Simulation summary

1. ordered Sn0.5Si0.5C in P3m1, no. 156: r2SCAN transverse speed of sound in a polycrystal 4.806 km/s, elastic Debye temperature 670.5 K